Calculated properties

Calculations on W(110) (6.8 Å film) with PBE yield a mean distance to the nearest neighbour of 2.703 Å, a distance between the film's outermost nuclei of 4.368 Å and a shortest distance between two atoms of 2.703 Å. With r²SCAN, we obtain for the (010) surface of YScO3 (P21/m) (5.6 Å film) a mean distance to the nearest neighbour of 2.070 Å, a distance between the film's outermost nuclei of 4.112 Å and a shortest distance between two atoms of 1.952 Å. With PBE, we obtain for h-MgO(0001) (#194) (10.6 Å film) a mean distance to the nearest neighbour of 2.034 Å, a distance between the film's outermost nuclei of 8.537 Å and a shortest distance between two atoms of 2.034 Å. Calculations on the (001) surface of rock-salt GaN (Fm-3m) (10.7 Å film) with PBE yield a mean distance to the nearest neighbour of 2.116 Å, a distance between the film's outermost nuclei of 8.559 Å and a shortest distance between two atoms of 2.093 Å. With PBE, we obtain for Li<sub>2</sub>MnCoAs<sub>2</sub>(001) (#115) (18.7 Å film) (remark: doubtful) a mean distance to the nearest neighbour of 2.503 Å, a distance between the film's outermost nuclei of 16.48 Å and a shortest distance between two atoms of 2.395 Å. With PBE+D3(BJ), we obtain for a 2D form of TaSe<sub>2</sub> (#194) (3 layers) a mean distance to the nearest neighbour of 2.596 Å, a height between the outermost atoms of 16.09 Å and a mean spacing of the layers of 6.359 Å. With PBE, we obtain for ScAl<sub>2</sub>P<sub>3</sub>(11-20) (#187) (5.4 Å film) a mean distance to the nearest neighbour of 2.439 Å, a distance between the film's outermost nuclei of 4.215 Å and a shortest distance between two atoms of 2.380 Å. Calculations on LiCuClBr(11-20) (#156) (9.7 Å film) with PBEsol yield a mean distance to the nearest neighbour of 2.304 Å, a distance between the film's outermost nuclei of 8.120 Å and a shortest distance between two atoms of 2.226 Å. Calculations on a (001) slab of Hf<sub>2</sub>Au (about 12 Å thick, with Zr for the outermost Hf) with PBEsol yield a mean distance to the nearest neighbour of 2.913 Å, a height between the outermost atoms of 9.408 Å and a distance from a replaced site to the nearest atom of the rest of the film of 2.957 Å. With PBE+D3(BJ), we obtain for a 2D form of Sb<sub>2</sub>S<sub>3</sub> (#12) (2 layers) a mean distance to the nearest neighbour of 2.508 Å, a height between the outermost atoms of 15.63 Å and a mean spacing of the layers of 9.010 Å. With rev-vdW-DF2, we obtain for a 2D form of Ge<sub>2</sub>Sb<sub>2</sub>Se<sub>5</sub> (#164) (1 layer) a mean distance to the nearest neighbour of 2.806 Å, a height between the outermost atoms of 13.43 Å and a lattice constant a of 4.014 Å. Calculations on the (001) surface of high-temperature clinoenstatite (MgSiO<sub>3</sub>) (9.8 Å film) with PBEsol yield a mean distance to the nearest neighbour of 1.687 Å, a distance between the film's outermost nuclei of 8.358 Å and a shortest distance between two atoms of 1.558 Å. With PBE+D3(BJ), we obtain for a sheet of TaMoAs2I2 (Cm) (1 layer) a mean distance to the nearest neighbour of 2.642 Å, a height between the outermost atoms of 3.554 Å, a lattice constant a of 3.511 Å and a lattice constant b of 6.098 Å. Calculations on LaRuSi<sub>3</sub>(100) (#107) (4.3 Å film) with PBE yield a mean distance to the nearest neighbour of 2.543 Å, a distance between the film's outermost nuclei of 2.323 Å and a shortest distance between two atoms of 2.383 Å. With PBE+D3(BJ), we obtain for a sheet of BiSbN2F2 (C2/c) (1 layer) a mean distance to the nearest neighbour of 2.090 Å, a height between the outermost atoms of 4.748 Å, a lattice constant a of 5.543 Å and a lattice constant b of 5.576 Å. Calculations on TiCrO<sub>4</sub>(100) (#65) (6.4 Å film) with PBEsol yield a mean distance to the nearest neighbour of 1.811 Å, a distance between the film's outermost nuclei of 5.938 Å and a shortest distance between two atoms of 1.718 Å. Calculations on ScVGe<sub>2</sub>(100) (#31) (3.7 Å film) with PBE yield a mean distance to the nearest neighbour of 2.585 Å, a distance between the film's outermost nuclei of 2.446 Å and a shortest distance between two atoms of 2.506 Å. Calculations on Pb<sub>2</sub>PF(11-20) (#166) (6.2 Å film) with PBE yield a mean distance to the nearest neighbour of 2.642 Å, a distance between the film's outermost nuclei of 4.297 Å and a shortest distance between two atoms of 2.480 Å. With PBE, we obtain for the (11-20) surface of PdNi2 (P-3m1) (4.0 Å film) a mean distance to the nearest neighbour of 2.415 Å, a distance between the film's outermost nuclei of 2.776 Å and a shortest distance between two atoms of 2.271 Å. With PBEsol, we obtain for EuCd<sub>2</sub>As<sub>2</sub>(0001) (#164) (7.1 Å film) a mean distance to the nearest neighbour of 2.711 Å, a distance between the film's outermost nuclei of 4.685 Å and a shortest distance between two atoms of 2.610 Å. With PBE, we obtain for the (010) surface of Pt2Mo-type VNi2 (Immm) (3.6 Å film) a mean distance to the nearest neighbour of 2.424 Å, a distance between the film's outermost nuclei of 1.788 Å and a shortest distance between two atoms of 2.424 Å. Calculations on TiRuO<sub>4</sub>(100) (#113) (7.0 Å film) with PBE yield a mean distance to the nearest neighbour of 1.874 Å, a distance between the film's outermost nuclei of 6.789 Å and a shortest distance between two atoms of 1.805 Å. With PBE+D3(BJ), we obtain for a 2D form of Bi<sub>2</sub>Te<sub>2</sub>Se (#166) (2 layers) a mean distance to the nearest neighbour of 3.054 Å, a height between the outermost atoms of 17.18 Å and a mean spacing of the layers of 9.942 Å. With r²SCAN, we obtain for the (110) surface of zircon (ZrSiO<sub>4</sub>) (7.0 Å film) a mean distance to the nearest neighbour of 1.719 Å, a distance between the film's outermost nuclei of 6.548 Å and a shortest distance between two atoms of 1.625 Å. With PBE, we obtain for LiPN<sub>2</sub>(110) (#122) (9.7 Å film) a mean distance to the nearest neighbour of 1.719 Å, a distance between the film's outermost nuclei of 8.782 Å and a shortest distance between two atoms of 1.528 Å. With PBEsol, we obtain for AlTaO<sub>4</sub>(010) (#60) (5.6 Å film) a mean distance to the nearest neighbour of 1.802 Å, a distance between the film's outermost nuclei of 4.395 Å and a shortest distance between two atoms of 1.766 Å. With PBE, we obtain for a (001) slab of GaAl<sub>2</sub> (about 9 Å thick ({111} on the underlying cubic axes), with Cd for the outermost Al) a mean distance to the nearest neighbour of 2.861 Å, a height between the outermost atoms of 8.505 Å and a distance from a replaced site to the nearest atom of the rest of the film of 2.914 Å. With PBEsol, we obtain for Fe<sub>3</sub>Co<sub>2</sub>Ni(100) (#65) (3.8 Å film) a mean distance to the nearest neighbour of 2.383 Å, a distance between the film's outermost nuclei of 2.022 Å and a shortest distance between two atoms of 2.375 Å. With r²SCAN, we obtain for the (101) surface of γ-TiAl (P4/mmm) (9.2 Å film) a mean distance to the nearest neighbour of 2.773 Å, a distance between the film's outermost nuclei of 7.019 Å and a shortest distance between two atoms of 2.747 Å. With PBEsol, we obtain for B20 MnSi(001) (4.5 Å film) a mean distance to the nearest neighbour of 2.335 Å, a distance between the film's outermost nuclei of 3.002 Å and a shortest distance between two atoms of 2.305 Å. Calculations on a (0001) slab of InAl<sub>3</sub> (about 8 Å thick, with Cd for the outermost In) with PBE yield a mean distance to the nearest neighbour of 2.915 Å, a height between the outermost atoms of 5.315 Å and a distance from a replaced site to the nearest atom of the rest of the film of 2.976 Å. Calculations on IrCo<sub>2</sub>(100) (#71) (5.1 Å film) with PBEsol (remark: doubtful) yield a mean distance to the nearest neighbour of 2.404 Å, a distance between the film's outermost nuclei of 3.552 Å and a shortest distance between two atoms of 2.394 Å.